First-principles data

crystal & space group & functional & remark & result & experimental value \\
\hline
Sr$_2$Ag$_3$Sn & Pmc2$_1$ & r2SCAN & - & calculated E$_g$ 0.00 eV & - \\
SiO$_2$ & Cmcm & r2SCAN & - & average electron effective mass 0.64 m_e & SiO2 (amorphous): electron mass = 0.5 m_e (film, tunnelling effective mass, thermally grown thin oxide, Fowler-Nordheim tunnelling) \\
RhIrGa$_2$ & P4/mmm & r2SCAN & - & avg. Bader vol. (Rh) 16.0 Å^3; avg. Bader vol. (Ir) 18.3 Å^3; avg. Bader vol. (Ga) 10.3 Å^3 & - \\
Sc$_6$C$_2$NS$_3$ & C2/m & r2SCAN & - & imaginary part of the interband dielectric function at 3 eV 6.8; imaginary part of the interband dielectric function at 5 eV 7.5 & - \\
α-HC(NH$_2$)$_2$SnI$_3$ & Amm2 & r2SCAN & - & avg. Bader vol. (Sn) 26.0 Å^3; avg. Bader vol. (C) 7.9 Å^3; avg. Bader vol. (N) 17.5 Å^3; avg. Bader vol. (H) 4.4 Å^3; avg. Bader vol. (I) 53.2 Å^3 & - \\
NaInCr$_2$O$_8$·2H$_2$O & C2/m & r2SCAN & - & avg. Bader vol. (Na) 9.4 Å^3; avg. Bader vol. (In) 11.4 Å^3; avg. Bader vol. (Cr) 7.1 Å^3; avg. Bader vol. (O) 16.3 Å^3; avg. Bader vol. (H) 1.5 Å^3 & - \\
Y2CoAgC & P4/mmm & r2SCAN & - & formation energy per atom -0.38 eV atom⁻¹ & - \\
NiPd$_7$Cu$_4$ & P$\bar{1}$ & r2SCAN & - & μ_0M_s 0.14 T; DOS spin polarization at E$_F$ -43 % & - \\
HfCo4Ga & F-43m & r2SCAN & - & DOS at the Fermi level 1.44 per eV per atom & - \\
Rb2HfBr2F4 & I4/mmm & r2SCAN+rVV10 & - & nearest-neighbour Hf–F distance 1.98 Å; nearest-neighbour Hf–Br distance 2.66 Å; nearest-neighbour Rb–F distance 2.78 Å & - \\
Rb$_2$UPu$_2$S$_6$ & C2/m & r2SCAN+rVV10 & - & DOS effective mass m$_d$* of the conduction band 7.8 m_e; effective density of states in the conduction band at 300 K 5.5e+20 cm^-3; separation between the lowest conduction band and the next one of the same spin 0.00 eV; m$_h$* 7.6 m_e; hole density-of-states effective mass 13 m_e; valence-band effective DOS at 300 K 1.1e+21 cm^-3 & - \\
CaPtO$_3$ & R$\bar{3}$ & r2SCAN+SOC & - & hole-band spin splitting 0.00 meV; valence-band spin-splitting strength α$_v$ 0.00 eV Å; conduction-electron spin splitting 0.00 meV; spin-splitting coefficient α for conduction electrons 0.00 eV Å & - \\
SrZn$_2$In$_2$ & I4/mmm & r2SCAN & - & CIELAB lightness L* 81; color coordinate a* 0.00; b* coordinate in CIELAB colour space 2; metric chroma C*$_{ab}$ 2 & - \\
La$_5$Pb$_3$ & P6$_3$/mcm & r2SCAN & metallic, and in good metals electrons carry most of the heat & Pugh ratio (K/G) 1.87; longitudinal wave speed c$_L$ 3.22 km/s; S-wave velocity V$_S$ 1.80 km/s; average sound speed v$_{avg}$ 2.00 km/s; Debye temperature 181 K; theoretical minimum κ$_L$ 0.35 W m-1 K-1 & - \\
Ni2Ru3Rh6 & P-1 & HSE06 & - & calculated E$_g$ 0.00 eV & - \\
VPd$_5$Pt$_4$ & C2/m & r2SCAN & - & electric field gradient (EFG) V$_{zz}$ at vanadium nuclei 3.51 ×10²¹ V/m²; vanadium electric field gradient (EFG) asymmetry parameter 0.29; V quadrupolar coupling constant C$_Q$ (absolute value) 4.42 MHz; V NQR frequency ν$_{NQR}$ (highest line) 0.938 MHz & - \\
NaClO$_4$·H$_2$O & C2/c & r2SCAN & - & E$_{hull}$ 46 meV per atom; energy of cohesion 3.14 eV atom⁻¹; crystallographic density D$_x$ 2.15 g/cm³ & density = 2020 kg/m³ (298 K) \\
ScPTe & Pmm2 & r2SCAN+rVV10 & - & avg. Bader vol. (Sc) 11.2 Å^3; avg. Bader vol. (P) 19.8 Å^3; avg. Bader vol. (Te) 42.4 Å^3 & - \\
NdYCl$_3$ & C2/m & HSE06 & 4f levels left out & calculated E$_g$ (direct) 1.20 eV & - \\
ordered Ta$_{0.5}$Nb$_{1.5}$Se$_3$ & P6$_3$22 & r2SCAN & - & formation energy per atom -0.96 eV atom⁻¹ & - \\
HoNi5Si3 & Pnma & r2SCAN & - & resistivity–mean free path product along the worst axis 37.5 ×10⁻¹⁶ Ω m² & - \\
BaAu$_2$GeS$_4$ & C222$_1$ & r2SCAN & - & second-order elastic constant C$_{44}$ 8.7 GPa; second-order elastic constant C$_{55}$ 18.9 GPa; second-order elastic constant C$_{66}$ 15.2 GPa & - \\
ZrAg$_9$ & C2/m & r2SCAN & - & K$_0$ 108 GPa & - \\
TbNiB4 & I4/mmm & r2SCAN & - & shear modulus μ 151 GPa; Young's modulus 361 GPa; Poisson ratio 0.20; crystallographic density D$_x$ 7.20 g/cm³; incompressibility K 198 GPa; universal anisotropy 0.16 & - \\
Na$_2$CoTeO$_6$ & Cc & r2SCAN+U & - & mean local plus induced spin moment per Co atom 1 Bohr magnetons & - \\
CaAg2Au4Ge & R-3m & r2SCAN & - & wavelength at the reflectance minimum 520 nm; reflectivity at the dip 66 % & - \\
CsErSnI$_6$ & P312 & HSE06 & 4f levels left out & calculated E$_g$ (direct) 3.51 eV; calculated E$_{gap}$ with SO coupling 3.24 eV; calculated lowest direct energy gap with spin–orbit effects 3.24 eV & - \\
V2RhPd2 & I4/mmm & r2SCAN & With all its spins parallel, the crystal lies 23 meV per spin above this order in r2SCAN, which is far less than in the model. So its spins don't follow the model, and none of these values can be relied on & θ$_{CW}$ -436 K & - \\
cubic perovskite CsVF$_3$ & - & r2SCAN+U & - & E$_{hull}$ 11 meV per atom; crystallographic density D$_x$ 5.09 g/cm³ & - \\
BaCuAs & P6$_3$/mmc & HSE06 & - & calculated E$_g$ (direct) 0.73 eV; calculated E$_{gap}$ with SO coupling 0.11 eV; calculated lowest direct energy gap with spin–orbit effects 0.68 eV & - \\
Ta6CrFe5 & Cmmm & r2SCAN & - & formation energy per atom -0.03 eV atom⁻¹ & - \\
PbBiO$_2$(NO$_3$) & Cm & r2SCAN+rVV10 & - & avg. Bader vol. (Pb) 21.8 Å^3; avg. Bader vol. (Bi) 19.8 Å^3; avg. Bader vol. (N) 5.4 Å^3; avg. Bader vol. (O) 13.5 Å^3 & - \\